C4H12Si [Pnma], at 6 GPa; r2SCAN+rVV10; calculated band gap: 7.01 eV